chalcopyrite zinc germanium phosphide (gap: HSE06, wavelength: 589, thickness: 500) was studied in an independent-particle absorption spectrum (r²SCAN, shifted to HSE06's gap), where its theoretical absorption onset offset E_onset − E_g equals 0.48 eV, its refractive index at 589 nm equals 3.60 and its birefringence (λ = 589 nm) equals 0.054. Measurements on it find a refractive index of 3.1 (chalcopyrite, mid-infrared) and a size of the birefringence of 0.04 (at 10600 nm).